RPBE predicts that Sn_Al at the Σ5 (310)[001] STGB of CsCl-type RuAl (one solute per 0.84 nm² of boundary area) (remark: not checked against measurements) has a segregation energy from a substitutional site in bulk RuAl (negative if bound) (most stable site) of -0.13 eV.